Simulation summary

Calculations on Ga2SiTe (P3m1) (+2% biaxial strain in the (0001) plane) with PBE+D3(BJ) yield a lattice constant a of 4.233 Å, a lattice constant c of 6.883 Å, a density of 4.589 g/cm³, a mean distance to the nearest neighbour of 2.514 Å, a shortest distance from Te to its first shell of neighbours of 2.756 Å and a longest distance from Te to its first shell of neighbours of 2.860 Å.

Calculations on the W-Ta-Ir-Pt compound WTaIrPt (Pmm2) (external pressure of 8 GPa) with DFT-r2SCAN yield a lattice constant a of 2.768 Å, a lattice constant b of 4.512 Å, a lattice constant c of 4.866 Å, a density of 20.55 g/cm³, a mean distance to the nearest neighbour of 2.741 Å and a shortest distance from Ta to its first shell of neighbours of 2.744 Å.

With DFT-PBEsol, we obtain for ordered Sn0.5Ge0.5Te (R-3m) a lattice constant a of 4.305 Å, a lattice constant c of 21.19 Å, a density of 6.540 g/cm³ and a mean distance to the nearest neighbour of 3.013 Å.

With rev-vdW-DF2, we obtain for MoTiSe3Te (P21/m) (+1% uniaxial strain parallel to [100]) a lattice constant a of 6.272 Å, a lattice constant b of 3.434 Å, a lattice constant c of 12.43 Å, a density of 6.303 g/cm³, a mean distance to the nearest neighbour of 2.584 Å and a shortest distance from Se to its first shell of neighbours of 2.515 Å.

Calculations on MoGaAs (molybdenum gallium arsenide) (I4mm) (+0.8% (110) biaxial strain) with DFT-PBEsol yield a lattice constant a of 3.288 Å, a lattice constant c of 8.398 Å, a density of 8.803 g/cm³, a mean distance to the nearest neighbour of 2.645 Å, a shortest distance from Mo to its first shell of neighbours of 2.620 Å and a longest distance from Mo to its first shell of neighbours of 3.288 Å.

Calculations on LaYO3 (lanthanum yttrium oxide) (P3m1) with DFT-PBEsol yield a lattice constant a of 3.779 Å, a lattice constant c of 5.912 Å, a density of 6.263 g/cm³, a mean distance to the nearest neighbour of 2.308 Å, a shortest distance from La to its first shell of neighbours of 2.323 Å and a longest distance from La to its first shell of neighbours of 2.582 Å.

Calculations on SrSc2TiO6 (strontium scandium titanium oxide) (P4/mmm) with DFT-PBEsol yield a lattice constant a of 3.916 Å, a lattice constant c of 8.089 Å, a density of 4.303 g/cm³ and a mean distance to the nearest neighbour of 2.121 Å.

Calculations on PdNiGeSi (P4mm) with DFT-PBEsol yield a lattice constant a of 3.302 Å, a lattice constant c of 4.929 Å, a density of 8.211 g/cm³, a mean distance to the nearest neighbour of 2.367 Å, a shortest distance from Ge to its first shell of neighbours of 2.361 Å and a longest distance from Ge to its first shell of neighbours of 2.809 Å.

With DFT-PBE, we obtain for InScO3 (C2/m) (+2% biaxial strain in the (010) plane) a lattice constant a of 12.34 Å, a lattice constant b of 3.213 Å, a lattice constant c of 7.040 Å, a density of 5.141 g/cm³, a mean distance to the nearest neighbour of 2.091 Å and a shortest distance from Sc to its first shell of neighbours of 2.035 Å.

Calculations on Ba2SrTi3O9 (barium strontium titanium oxide) (P4mm) with DFT-PBE yield a lattice constant a of 3.966 Å, a lattice constant c of 12.39 Å, a density of 5.537 g/cm³ and a mean distance to the nearest neighbour of 2.079 Å.

Calculations on Sc5InN6 (C2/m) (+1.6% biaxial strain in the (001) plane) with DFT-PBE yield a lattice constant a of 16.95 Å, a lattice constant b of 3.276 Å, a lattice constant c of 5.541 Å, a density of 4.868 g/cm³, a mean distance to the nearest neighbour of 2.240 Å and a shortest distance from In to its first shell of neighbours of 2.308 Å.

With DFT-PBEsol, we obtain for ordered ScGa0.5Al0.5O3 (R3) (+1.5% (0001) biaxial strain) a lattice constant a of 5.180 Å, a lattice constant c of 13.58 Å, a density of 4.463 g/cm³, a mean distance to the nearest neighbour of 1.962 Å, a shortest distance from Al to its first shell of neighbours of 1.912 Å and a longest distance from Al to its first shell of neighbours of 1.993 Å.